Sn6V6Ho in #191
functional: r2SCAN meta-GGA
remark: 4f levels left out
theoretical Eg: 0.00 eV

ScAlB2O6 in #148
functional: GW (G0W0 from r²SCAN)
theoretical Eg: 7.96 eV

InTlCs2As2 in #72
functional: HSE06 hybrid DFT
theoretical Eg: 0.53 eV

Cs4OF2 in Cmmm
functional: r²SCAN+rVV10
theoretical Eg: 1.77 eV

Th4N4S3 in #38
functional: HSE06 hybrid DFT
theoretical Eg: 2.69 eV

GaIn3Se3 in #58
functional: r2SCAN meta-GGA
theoretical Eg: 0.66 eV

PtB5P7O26 in #3
functional: HSE06 hybrid DFT
theoretical Eg: 3.95 eV

ZnCdAsP in #19
functional: HSE06 hybrid DFT
theoretical Eg: 0.95 eV

Be5Si2N6 in Cm
functional: HSE06 hybrid DFT
theoretical Eg: 5.58 eV

Nd2Te3 in Pnma
functional: HSE06 hybrid DFT
remark: 4f levels left out
theoretical Eg: 0.37 eV
measured: Nd2Te3 (Th3P4 type, I-43d): band gap 0.6 eV

TaTiZn2CaN5 in #9
functional: HSE06 hybrid DFT
theoretical Eg: 3.45 eV

Li2Ge2Te3 in R-3m
functional: HSE06+D3
theoretical Eg: 1.32 eV